{"formula": "SnGe5Si2", "sg": "Pmm2", "xc": "HISS", "calculated band-gap energy [eV]": 0.84}
{"formula": "MoGeSi", "sg": "P4/mmm", "xc": "DFT-HSE06", "remark": "doubtful: it includes the strain energy of another functional's geometry", "heat of formation [eV/atom]": -0.34}